Relaxed structures from a DFT study of interstitial H near the interface of Si3N4 on Si(111)

They can include metastable forms and reference structures, such as a clean host or a free molecule. Learned potentials proposed many of the starting structures, and made any amorphous part.

A periodic cell (H51N166Si344, net moment 1 μB), relaxed in HSE06:
561
Lattice="11.5491 13.3358 0 -11.5491 13.3358 0 -0.9832 0.6514 26.3475" pbc="T T T"
Si -4.11 6.488 0.445
Si -0.399 6.644 0.423
Si 1.618 3.38 0.495
Si 1.615 16.726 0.497
Si -4.112 19.836 0.455
Si -0.4 20.019 0.465
Si 3.612 6.909 0.564
Si 1.785 10.164 0.639
Si 3.616 20.257 0.564
Si -5.855 10.2 0.712
Si 5.688 10.199 0.712
Si 11.228 13.645 0.723
Si -0.32 13.653 0.733
Si -6.26 16.928 0.705
Si 5.284 16.928 0.702
Si 1.785 23.517 0.651
Si -8.052 13.519 0.771
Si 3.489 13.516 0.775
Si -2.216 10.218 0.931
Si -2.226 23.566 0.926
Si -2.203 3.376 0.989
Si -2.199 16.722 0.997
Si -0.23 8.928 1.124
Si 7.489 13.514 1.143
Si 1.648 5.673 1.188
Si -4.047 13.509 1.155
Si 1.649 19.025 1.185
Si -0.228 22.333 1.257
Si -4.067 8.84 1.385
Si 7.479 8.847 1.39
Si -7.859 9.1 1.45
Si 3.688 9.09 1.445
Si -9.969 12.395 1.491
Si -6.073 12.398 1.549
Si 1.569 12.385 1.49
Si 5.467 12.398 1.548
Si -6.099 19.092 1.525
Si 5.45 19.093 1.521
Si -2.213 5.655 1.579
Si -8.053 15.714 1.57
Si 3.49 15.718 1.571
Si -4.277 15.809 1.61
Si 7.265 15.805 1.605
Si -2.215 19.001 1.593
Si -0.22 2.407 1.713
Si -0.217 15.753 1.719
Si -2.093 12.41 1.805
Si 9.437 12.419 1.794
Si -0.22 8.558 3.489
Si 1.696 5.641 3.662
Si 1.676 19.04 3.667
Si -0.22 22.356 3.714
Si -4.083 8.987 3.784
Si 7.449 8.985 3.792
Si -7.904 9.06 3.811
Si 3.628 9.062 3.804
Si -2.214 5.661 3.918
Si -9.914 12.396 3.862
Si -6.051 12.405 3.89
Si 5.479 12.405 3.889
Si 1.679 12.482 3.863
Si -7.977 15.703 3.915
Si 7.38 15.734 3.941
Si -4.182 15.803 3.947
Si 3.578 15.766 3.916
Si -6.044 19.101 3.889
Si -2.194 19.062 3.931
Si 5.526 19.099 3.884
Si -0.241 2.375 4.023
Si -0.241 15.743 4.028
H -0.262 10.149 4.144
Si 9.428 12.391 4.076
Si -2.169 12.492 4.087
Si 1.735 7.838 4.523
Si 1.7 21.252 4.535
Si -0.226 4.622 4.646
Si 3.591 4.589 4.637
Si -2.17 7.882 4.601
Si -7.969 11.276 4.611
Si -4.112 11.251 4.607
Si 3.565 11.275 4.618
Si 7.423 11.251 4.598
Si 3.583 17.989 4.634
Si -2.145 21.297 4.62
Si -6.009 7.97 4.673
Si 5.518 7.972 4.674
Si -9.873 14.59 4.744
Si -6.05 14.618 4.712
Si 5.481 14.618 4.71
Si 9.334 14.637 4.746
Si 7.404 17.931 4.711
Si -4.138 17.999 4.718
Si -0.225 17.987 4.655
Si -0.212 24.548 4.683
Si -2.24 14.717 4.754
Si 1.695 14.656 4.752
Si -0.21 11.595 4.861
Si 1.685 7.918 6.92
Si 1.696 21.255 6.93
Si -0.254 4.609 7.013
Si -6.025 7.967 7.026
Si -2.152 7.952 6.969
Si 5.511 7.968 7.027
Si -7.956 11.282 6.955
Si -4.134 11.292 6.978
Si 3.591 11.289 6.96
Si 7.412 11.285 6.972
Si -7.959 17.941 7.022
Si -0.254 17.958 7.022
Si 3.594 17.954 7.022
Si -2.169 21.287 6.985
Si -0.233 24.613 7.023
Si -4.104 4.623 7.054
Si -0.231 11.341 7.141
Si -9.87 14.612 7.089
Si -6.036 14.633 7.062
Si -2.214 14.643 7.105
Si 1.683 14.631 7.1
Si 5.513 14.634 7.06
Si 9.338 14.623 7.094
Si -4.109 17.969 7.061
Si -2.197 10.187 7.712
Si 1.696 10.153 7.72
Si -2.196 23.52 7.712
Si 1.693 23.488 7.718
Si 1.657 3.516 7.849
Si -0.231 6.827 7.755
Si 3.6 6.82 7.795
Si -4.099 6.854 7.781
Si -6.046 10.196 7.8
Si 5.498 10.196 7.8
Si -11.81 13.519 7.841
Si -7.937 13.477 7.8
Si 3.611 13.485 7.804
Si -4.113 20.193 7.793
Si -0.231 20.176 7.761
Si 3.611 20.161 7.802
Si -2.187 3.504 7.862
Si -4.14 13.504 7.872
Si 7.407 13.495 7.865
Si -0.26 13.575 7.9
Si -6.016 16.858 7.866
Si -2.189 16.856 7.874
Si 1.661 16.869 7.858
Si 5.534 16.86 7.863
Si -2.2 10.188 10.036
Si 1.688 10.186 10.044
Si -2.2 23.523 10.034
Si 1.688 23.522 10.041
Si -4.129 6.837 10.133
Si -0.233 6.823 10.103
Si -7.92 13.471 10.133
Si 3.628 13.474 10.136
Si -4.136 20.177 10.142
Si -0.233 20.163 10.109
Si -2.203 3.481 10.24
Si 1.644 3.524 10.227
Si 3.622 6.793 10.166
Si -6.052 10.198 10.164
Si 5.493 10.197 10.164
Si -11.805 13.557 10.212
Si 1.646 16.871 10.236
Si 5.567 16.854 10.249
Si 3.627 20.133 10.171
Si -4.148 13.493 10.265
Si 7.399 13.489 10.259
Si -0.256 13.591 10.257
Si -2.204 16.828 10.252
Si -5.981 16.854 10.251
Si -0.253 9.083 10.712
Si -0.253 22.423 10.716
Si -7.989 9.035 10.838
Si 3.558 9.032 10.839
Si -4.102 9.072 10.838
Si -7.938 15.702 10.835
Si 3.61 15.706 10.837
Si -4.104 22.412 10.839
Si -2.192 5.743 10.867
Si -9.856 12.401 10.877
Si -2.174 12.379 10.887
Si 1.691 12.406 10.881
Si 9.373 12.374 10.883
Si -2.195 19.089 10.875
Si 1.683 5.76 11.01
Si 1.686 19.106 11.015
Si -0.277 2.447 11.121
Si -6.075 12.371 11.114
Si 5.472 12.371 11.113
Si -6.001 19.07 11.107
Si 5.553 19.07 11.104
Si -4.102 15.694 11.168
Si 7.446 15.69 11.162
Si -0.278 15.81 11.15
Si -0.287 9.086 13.001
Si -0.287 22.424 13.003
Si -7.945 15.698 13.133
Si 3.602 15.699 13.134
Si -2.198 5.807 13.187
Si -4.158 9.087 13.156
Si 3.469 9.052 13.152
Si 9.376 12.35 13.205
Si -2.174 12.351 13.209
Si -9.882 12.459 13.213
Si 1.667 12.459 13.217
Si -2.197 19.147 13.194
Si -4.158 22.425 13.156
Si 3.469 22.389 13.151
Si 1.77 5.81 13.399
Si 1.771 19.15 13.404
Si -0.299 2.574 13.559
Si -6.153 12.329 13.551
Si 5.395 12.328 13.55
Si -4.081 15.648 13.643
Si 7.468 15.645 13.638
Si -0.3 15.923 13.578
Si -5.956 19.079 13.554
Si 5.594 19.079 13.552
Si -2.191 8.048 13.873
Si -0.204 11.259 13.888
Si -2.19 21.388 13.877
Si -0.203 24.597 13.889
Si -6.12 8.1 13.998
Si 5.43 8.099 13.999
Si -4.105 11.255 14.015
Si 7.444 11.256 14.014
Si -9.88 14.71 14.031
Si 1.667 14.711 14.034
Si 1.521 8.068 14.071
Si -7.905 17.825 14.09
Si 3.644 17.826 14.091
Si 1.521 21.408 14.075
Si -0.258 5.037 14.202
Si -8.163 11.129 14.174
Si 3.385 11.127 14.175
Si -0.256 18.379 14.212
Si -3.916 4.656 14.334
Si -2.018 14.407 14.3
Si 9.531 14.403 14.297
Si -6.227 14.56 14.34
Si 5.32 14.559 14.338
Si -3.914 17.994 14.34
H -3.925 11.057 15.485
H 7.626 11.062 15.484
N -1.878 8.22 15.591
N -6.167 8.708 15.619
N 5.38 8.702 15.621
N 0.144 11.225 15.625
N -1.877 21.563 15.595
N 0.147 24.565 15.626
N -9.583 14.79 15.737
N 1.965 14.789 15.739
N -8.01 17.22 15.693
N 3.538 17.22 15.692
N -0.552 5.873 15.813
N 1.028 8.434 15.79
N -8.551 10.459 15.813
N 2.997 10.454 15.813
H -4.436 15.47 15.802
H 7.108 15.466 15.798
N -0.551 19.215 15.822
N 1.029 21.775 15.794
N -1.709 13.582 15.857
N 9.839 13.581 15.855
N -3.456 4.796 16.027
H -2.184 9.114 15.962
N -3.453 18.135 16.033
H -2.185 22.455 15.967
N -6.759 14.578 16.069
N 4.788 14.577 16.067
H -5.409 8.374 16.207
H 6.137 8.365 16.209
Si -0.431 7.616 16.307
Si 1.324 10.108 16.317
Si -8.197 15.583 16.309
Si 3.35 15.583 16.309
Si -0.43 20.959 16.311
Si 1.325 23.448 16.319
H -10.012 14.126 16.384
H 1.537 14.124 16.386
Si -1.835 5.008 16.637
Si -7.249 9.578 16.628
Si 4.299 9.574 16.629
Si -1.833 18.348 16.644
H -0.293 3.189 16.674
Si -0.588 12.397 16.661
H -0.289 16.53 16.681
Si -0.588 25.734 16.663
N -4.375 15.573 16.812
N 7.17 15.571 16.808
N -1.266 3.393 16.857
N -1.263 16.733 16.865
Si -2.787 13.367 17.201
Si 8.759 13.362 17.197
N -4.506 13.012 17.275
N 7.04 13.009 17.273
Si -4.433 17.268 17.262
Si 7.113 17.266 17.257
Si -7.51 17.728 17.282
Si 4.036 17.728 17.282
Si -5.599 14.488 17.379
Si 5.947 14.486 17.377
H 3.235 7.627 17.516
H -3.365 7.894 17.532
N -5.905 17.94 17.507
N 5.641 17.939 17.505
H 3.236 20.966 17.513
H -3.363 21.229 17.538
H -8.032 12.422 17.579
H 3.516 12.418 17.577
H 2.013 5.434 17.673
N -6.329 10.572 17.682
N 5.219 10.568 17.683
N -1.883 11.911 17.666
N -10.903 13.056 17.733
N 0.647 13.053 17.73
H 2.01 18.772 17.671
N -1.884 25.244 17.665
N 3.663 8.505 17.794
N 3.665 21.844 17.792
N -8.28 16.211 17.892
N 3.266 16.211 17.891
N 2.952 5.53 18.04
N -0.708 8.158 18.039
N 0.99 10.401 18.018
Si -4.935 11.505 18.043
Si 6.612 11.503 18.042
N 2.948 18.866 18.04
N -0.707 21.498 18.043
N 0.992 23.74 18.02
N -1.984 5.817 18.151
H -11.25 13.883 18.211
H 0.301 13.88 18.207
N -1.982 19.156 18.159
Si -1.902 2.711 18.285
Si -1.898 16.051 18.292
Si -2.275 7.443 18.389
N -2.157 14.376 18.437
N 9.387 14.373 18.433
Si -2.273 20.782 18.396
N -3.698 10.361 18.531
N 7.851 10.36 18.531
N -8.329 12.155 18.51
N 3.218 12.151 18.508
N -3.37 3.61 18.637
N -3.368 16.948 18.644
Si -9.995 11.937 18.71
Si 1.553 11.933 18.707
H -1.513 5.372 18.929
H -1.505 18.713 18.934
Si 0.087 9.338 19.034
N -6.411 14.767 19.017
N 5.134 14.765 19.015
Si 0.089 22.678 19.038
Si -2.306 11.215 19.137
Si -2.307 24.55 19.138
H 0.148 3.512 19.158
Si -7.096 11.155 19.18
Si 4.451 11.153 19.18
H 0.149 16.854 19.167
Si -7.109 8.383 19.3
Si 4.44 8.381 19.302
N -0.593 2.883 19.43
N -5.418 8.113 19.374
N -0.592 16.225 19.439
N -5.418 21.448 19.376
N -5.661 12.063 19.487
N 5.885 12.061 19.486
H -4.215 14.418 19.542
H 7.331 14.417 19.541
Si -7.776 15.893 19.453
Si 3.768 15.892 19.452
Si 3.089 5.576 19.749
Si -4.201 9.252 19.677
Si 3.085 18.913 19.749
Si -4.202 22.588 19.678
Si -2.857 14.004 19.944
Si 8.689 14.001 19.94
H -9.899 15.075 19.926
H 1.644 15.079 19.926
N -3.071 7.778 19.989
N -1.204 10.154 20.002
N -3.071 21.117 19.994
N -1.203 23.493 20.005
N 3.71 20.463 20.15
Si -3.756 4.169 20.171
N 3.712 7.126 20.152
Si -5.962 13.581 20.171
Si 5.581 13.579 20.168
Si -3.752 17.509 20.178
N -4.934 5.411 20.294
N 1.184 8.996 20.348
N -7.422 9.813 20.266
N 4.124 9.811 20.267
N -2.954 12.328 20.313
N 8.592 12.326 20.313
N -7.474 17.496 20.274
N 4.071 17.496 20.271
N -4.932 18.749 20.297
N -10.038 11.964 20.444
N 1.508 11.962 20.441
N 1.185 22.336 20.351
N 1.536 6.102 20.534
Si -4.714 7.012 20.47
N -9.095 15.318 20.498
N 2.449 15.317 20.498
N 1.534 19.441 20.54
Si -4.713 20.349 20.475
Si 2.204 7.685 20.829
H -2.464 7.881 20.807
Si 2.205 21.024 20.831
H -2.466 21.223 20.814
N -2.261 4.512 20.927
N -2.259 17.856 20.938
Si -1.172 3.148 21.001
Si -1.171 16.49 21.011
N -4.341 9.931 21.214
N 7.204 9.932 21.215
N -2.374 15.149 21.158
N 9.174 15.146 21.153
N -4.77 16.571 21.233
N 6.775 16.567 21.227
Si -6.033 17.747 21.227
Si 5.512 17.745 21.221
N -7.172 12.958 21.267
N 4.372 12.955 21.264
Si 1.363 10.481 21.365
Si 1.364 23.82 21.37
Si -8.776 12.51 21.617
Si 2.768 12.509 21.617
N -4.97 13.986 21.567
N 6.573 13.984 21.563
Si -3.807 11.546 21.708
Si 7.74 11.545 21.709
N 0.333 3.908 21.783
Si -1.337 10.099 21.778
N 0.336 17.249 21.791
Si -1.335 23.437 21.782
Si 0.662 5.568 21.894
Si 0.668 18.909 21.906
Si -7.78 9.647 22.032
Si 3.765 9.644 22.033
Si -3.932 15.295 21.974
Si 7.614 15.291 21.968
N -5.01 7.351 22.143
N -5.013 20.688 22.147
Si -9.46 15.296 22.21
Si 2.083 15.296 22.211
N -8.805 10.935 22.335
N 2.739 10.932 22.333
N 2.717 8.26 22.378
N 2.724 21.599 22.378
Si -2.115 5.029 22.515
N -0.844 6.207 22.498
Si -4.942 8.974 22.543
N 0.148 10.431 22.511
Si -2.111 18.372 22.527
N -0.835 19.542 22.526
Si -4.945 22.311 22.544
N 0.15 23.771 22.517
N -2.425 11.166 22.596
Si -6.053 13.138 22.571
Si 5.491 13.136 22.568
N -2.428 24.501 22.597
N -1.939 8.698 22.755
N -9.112 13.677 22.77
N 2.431 13.676 22.769
N -1.936 22.033 22.756
N -6.348 18.318 22.875
N 5.192 18.316 22.867
N -5.014 11.888 23.001
N 6.531 11.888 23.001
H 2.586 5.47 23.124
N -6.466 9.549 23.06
N 5.079 9.549 23.061
H 2.605 18.821 23.116
N -10.934 15.259 23.189
N 0.611 15.26 23.195
N -3.495 5.486 23.307
N 1.67 5.881 23.284
N -8.204 16.028 23.254
N 3.34 16.026 23.254
N -3.482 18.846 23.325
N 1.685 19.222 23.287
N -1.592 3.609 23.401
Si -5.085 6.104 23.381
N -1.593 16.946 23.404
Si -5.08 19.446 23.391
Si 0.106 3.524 23.488
Si 0.105 16.862 23.493
Si -1.07 7.465 23.636
N -3.73 15.238 23.672
N 7.818 15.23 23.664
Si -1.065 20.812 23.653
Si 1.962 7.538 23.773
Si -2.643 9.923 23.783
Si 1.971 20.88 23.775
Si -2.644 23.257 23.785
N -6.575 13.906 24.015
N 4.968 13.904 24.011
Si -8.24 14.413 24.03
Si 3.303 14.412 24.03
Si -7.141 17.186 24.007
Si 4.404 17.184 24.003
N 0.414 8.205 24.131
N -4.259 9.533 24.076
Si -5.6 10.653 24.066
Si 5.945 10.653 24.066
N 0.424 21.545 24.135
N -4.262 22.87 24.075
Si 0.189 9.941 24.167
Si 0.186 23.28 24.174
Si -2.416 2.659 24.581
Si -5.182 14.86 24.566
Si 6.364 14.857 24.558
Si -2.418 16.006 24.59
N -1.377 10.185 24.904
Si -10.949 15.048 24.897
Si 0.598 15.053 24.903
N -5.938 16.317 24.885
N 5.61 16.315 24.876
N -1.381 23.499 24.906
Si -3.192 5.676 24.987
H 3.886 7.983 24.96
H -9.531 11.196 24.96
H 2.033 11.18 24.95
Si -3.186 19.038 25.006
H 3.897 21.322 24.963
N -4.805 6.439 25.143
N -1.858 6.83 25.099
N -1.86 20.21 25.133
N 0.639 3.486 25.162
N 2.954 7.641 25.169
H -6.593 12.249 25.218
H 4.948 12.247 25.218
N 0.638 16.828 25.165
H -5.255 16.991 25.225
H 6.295 16.987 25.216
N -4.806 19.786 25.155
N 2.963 20.985 25.17
N -1.186 1.466 25.346
N 1.139 10.823 25.255
H -1.412 11.134 25.259
H -8.162 18.902 25.324
H 3.388 18.903 25.32
N 1.128 24.164 25.266
H -1.419 24.426 25.311
N -6.477 11.248 25.379
N 5.064 11.247 25.378
N -9.377 14.327 25.383
N 2.168 14.33 25.387
N -1.188 14.81 25.356
N -7.66 18.026 25.395
N 3.889 18.026 25.392
N -3.008 4.017 25.589
H -3.87 13.326 25.61
H 7.664 13.311 25.605
N -3 17.373 25.597
H -3.41 11.28 25.85
H 8.145 11.265 25.836
N -4.465 14.101 25.87
N 7.073 14.09 25.861
